r2SCAN+D3(BJ)-ATM+SOC run on cesium gallium phosphide CsGaP (Immm, no. 71), (100) face, film thickness 7.7 Å finished: valence band maximum below the vacuum level = 3.7 eV
DFT (LDA) run on (010) InAl4As2Sb3 surface (Cm, no. 8), film thickness 8.5 Å finished: valence band maximum below the vacuum level = 5.1 eV
HSE06+D3 run on YFBr2 (P6_3/mmc, no. 194), sheet, 1L finished: valence band maximum below the vacuum level = 8.4 eV
DFT (r2SCAN) run on stannite Cu2HgSiTe4 (I-42m), (100) surface, 12.2 Å film finished: valence band maximum below the vacuum level = 4.9 eV